Q: What does r2SCAN-D4/SMD//B3LYP-D4 give for NH4⁺-assisted cleavage by F⁻ of the Si–N bond in a Si(CH3)(OH)2-NHSiH3 cluster representing SiCN in water (3 further explicit waters, etchant at 1 mol/L, its parts already together, associative path) (remark: this method missed its lab check)?
A: The product-complex free energy at 25 °C, referenced to the free reactants is -16.5 kJ mol⁻¹.

Task: estimate the LC-ωPBE-D3(BJ)/SMD//B3LYP-D4 result for hydrolysis of the Si–O bond in the SiO2 cluster model Si(OSiH3)(OH)2-OH by H2O in aqueous solution (3 further explicit waters, in pure water, associative path) (remark: this method missed its lab check).
Answer: product-complex free energy at 25 °C, referenced to the free reactants 10.8 kJ mol⁻¹

Task: estimate the LC-ωPBE-D3(BJ)/SMD//B3LYP-D4 result for the aqueous cleavage of the Si-Ge bond of SiH2(GeH3)-GeH3 (a cluster model of SiGe) by HF (1 further explicit water, etchant at 1 mol/L, associative path) (remark: this method missed its lab check; a structure keeps a stray imaginary mode).
Answer: product-complex free energy at 25 °C, referenced to the free reactants -37.8 kJ mol⁻¹

Q: What does r2SCAN-D4/SMD//B3LYP-D4 give for rupture of the Si-N bond of SiF3-N(SiH3)2 (cluster model of silicon nitride) in aqueous solution by H2O2 with its O-O bond kept (3 further explicit waters, etchant at 1 mol/L, associative path) (remark: this method missed its lab check)?
A: The product-complex free energy at 25 °C, referenced to the free reactants is -7.5 kJ mol⁻¹.

Q: What does ωB97M-V/SMD//B3LYP-D4 give for hydrolytic Si–N scission mediated by aqueous NH3 in a Si(NH2)F2-N(SiH3)2 cluster representing silicon nitride (3 further explicit waters, etchant at 1 mol/L, associative path) (remark: this method missed its lab check)?
A: The product-complex free energy at 25 °C, referenced to the free reactants is -50.0 kJ mol⁻¹.

Q: What does r2SCAN-D4/SMD//B3LYP-D4 give for the SiF3-NHSiH3 + H3O⁺ acid hydrolysis reaction in water (Si–N cleavage, silicon nitride cluster model) (1 further explicit water, etchant at 1 mol/L, associative path) (remark: this method missed its lab check; with so few waters the separated reactants lie too high, so the etchant seems too reactive)?
A: The product-complex free energy at 25 °C, referenced to the free reactants is -44.0 kJ mol⁻¹.

Q: What does ωB97M-V/SMD//B3LYP-D4 give for OH⁻-mediated Ge–Si bond scission in the SiGe model cluster Ge(SiH3)(OH)2-SiH3 in water (6 further explicit waters, etchant at 1 mol/L, associative path) (remark: this method missed its lab check)?
A: The product-complex free energy at 25 °C, referenced to the free reactants is -30.7 kJ mol⁻¹.

Task: estimate the r2SCAN-D4/SMD//B3LYP-D4 result for aqueous-phase Si–O bond scission in the SiO2 cluster model Si(OSiH3)F2-OSiH3 by HF in the presence of acetic acid (3 further explicit waters, etchant at 1 mol/L, its parts already together, associative path) (remark: this method missed its lab check).
Answer: product-complex free energy at 25 °C, referenced to the free reactants 24.0 kJ mol⁻¹